Calculated properties

When a-Fe60Co28Zr12 is calculated with r2SCAN (remark: a learned potential made the glass; this method failed its lab check), the vibrational thermal conductivity at 300 K is 0.83 W/(m K).

When a-Co78B22 is calculated with r2SCAN (remark: a learned potential made the glass; this method failed its lab check), the vibrational thermal conductivity at 300 K is 0.96 W/(m K).

We ran r2SCAN on a-Fe25Ga75 (remark: a learned potential made the glass; this method failed its lab check) and found that its vibrational thermal conductivity at 300 K is 0.55 W/(m K).

When a-Co68B22C10 is calculated with r2SCAN (remark: a learned potential made the glass; this method failed its lab check), the vibrational thermal conductivity at 300 K is 0.89 W/(m K).

When a-Fe64B19Al17 is calculated with r2SCAN (remark: a learned potential made the glass; this method failed its lab check), the vibrational thermal conductivity at 300 K is 0.87 W/(m K).

When a-Fe63Co26P11 is calculated with r2SCAN (remark: a learned potential made the glass; this method failed its lab check), the vibrational thermal conductivity at 300 K is 0.96 W/(m K).

We ran r2SCAN on a-Fe45Co28Al15Zr12 (remark: a learned potential made the glass; this method failed its lab check) and found that its vibrational thermal conductivity at 300 K is 0.81 W/(m K).

We ran r2SCAN on a-Fe59B32Co9 (remark: a learned potential made the glass; this method failed its lab check) and found that its vibrational thermal conductivity at 300 K is 0.86 W/(m K).

When a-Zr73Co27 is calculated with r2SCAN (remark: a learned potential made the glass; this method failed its lab check), the vibrational thermal conductivity at 300 K is 0.61 W/(m K).

When a-Fe78Si13B9 is calculated with r2SCAN (remark: a learned potential made the glass; this method failed its lab check), the vibrational thermal conductivity at 300 K is 0.94 W/(m K).

When a-Ni80B18Si2 is calculated with r2SCAN (remark: a learned potential made the glass; this method failed its lab check), the vibrational thermal conductivity at 300 K is 1 W/(m K).

When a-Co60Y22Fe18 is calculated with r2SCAN (remark: a learned potential made the glass; this method failed its lab check), the vibrational thermal conductivity at 300 K is 0.66 W/(m K).